compound, space group, method, remark, mixing enthalpy with respect to Fm-3m Ni2AuIn and Fm-3m Ag2AuIn [meV per atom]
Ni7AgAu4In4, "P-43m, cubic", DFT (r2SCAN), doubtful: the cell and its end members may not have kept one structure, 22.81